Computed values

PBEsol run on Hf2TiVO8 (space group Pmmm) (remark: doubtful) finished: electronic density of states near the Fermi level (within about 0.4 eV) = 0.293 states/eV per atom